First-principles data

Crystal, Case, Theory, net number of unpaired electrons at 0.07 Å, net number of unpaired electrons at 0.1 Å, net number of unpaired electrons at 0.125 Å, net number of unpaired electrons at 0.15 Å, net number of unpaired electrons at 0.2 Å, net number of unpaired electrons at 0.25 Å
an isolated pair of neutral H and Ir atoms, "lowest electronic state found, spin-unrestricted", scalar-relativistic r2SCAN, 2, 2, 2, 2, 2, 2